Hf3Rh3Ni2B in P-62m, neutral vacancy on the Ni sublattice, pure-element reservoirs, 27-atom supercell by PET-OMat-S (machine-learned potential) → ΔEf 1.45 eV
TaNb4VC3 in P1, neutral C vacancy (next to 4 Nb and 2 Ta), 36-atom cell, from the pure elements by r2SCAN+D3(BJ)-ATM → ΔEf 3.10 eV
Fr2ScTlBr6 in Fm-3m, neutral antisite Sc on the Br sublattice, pure-element reservoirs, 30-atom supercell by r2SCAN → ΔEf 6.16 eV
Na4Ag2PSb in Amm2, neutral Sb vacancy, 32-atom cell, from the pure elements by r2SCAN → ΔEf 2.85 eV